tetragonal Zn4HgSSe4 (space group I-4m2) / Stillinger-Weber (force field) / G_VRH 26.42 GPa / polycrystalline Young's modulus (Hill) 69.90 GPa / C11 99.13 GPa / C12 42.84 GPa / C13 52.85 GPa / C33 96.87 GPa
cubic AlLiCs2Cl6 (space group Fm-3m) / PBEsol / G_VRH 12.82 GPa / polycrystalline Young's modulus (Hill) 32.85 GPa / C11 34.64 GPa / C12 20.23 GPa / C44 18.85 GPa
tetragonal Pt8MoCr (space group P4/m) / PET-OMat-S (machine-learned potential) / G_VRH 92.62 GPa / polycrystalline Young's modulus (Hill) 244.3 GPa / C11 336.6 GPa / C12 157.3 GPa / C13 181.3 GPa / C33 307.9 GPa
trigonal PbLi2F6 (space group P-31m) / PET-MAD-S 1.6 (machine-learned potential) / G_VRH 36.56 GPa / polycrystalline Young's modulus (Hill) 91.40 GPa / C11 99.16 GPa / C12 32.48 GPa / C13 44.68 GPa / C33 109.1 GPa